Simulation summary

Pt4AgTiCu4 (space group Pmmm), at 10 GPa by LDA => density of electronic states g(E) within roughly 0.2 eV on either side of the Fermi level 0.496 states/eV per atom
CaNi₃ZnAl (space group P2/m, #10) by r²SCAN => E_f -0.34 eV per atom